DFT results

Within rev-vdW-DF2, the band of the C-C stretch of CH3 bonded to C (mixed with the N-C stretch of CH3 bonded to N; the higher in wavenumber of 2 such; 2 modes per cell) at the reacting site before the step O-H* + (O)2Hf(NEtMe)2* → (O)3Hf(NEtMe)* + HNEtMe (earlier: Hf(NEtMe)4 binds at O-H and loses NEtMe as HNEtMe, then the grafted group loses NEtMe as HNEtMe to another O-H) on a-SiO<sub>2</sub> with 4.1 surface OH sites per nm² (1.5 nm² cell) (remark: one small patch, and a learned potential made the glass) is found to have an average length of the stretching bonds of 1.525 Å.
The band of the Ge-H stretch of GeH3 bonded to Si (4 modes per cell) at the reacting site after the step Ge2H6(g) → GeH3* + GeH3* (at two top atoms that face each other across a trough (bare Si and bare Si)) on otherwise hydrogen-terminated Si(110) surface (1.3 nm² cell) was studied in rev-vdW-DF2 (remark: the product may have lower forms), where its average length of the stretching bonds equals 1.542 Å.